Simulation summary

| formula | space group | theory | density [g/cm^3] | formation energy ΔE_cp relative to the most competing phases [meV/atom] | cohesion energy [eV/atom] |
|---|---|---|---|---|---|
| Cu2ZnSiSe2S2 | C2 | r2SCAN meta-GGA | 4.72 | 8 | 3.69 |
| AgZnGaTe3 | Cm | r2SCAN meta-GGA | 5.77 | 17 | 2.73 |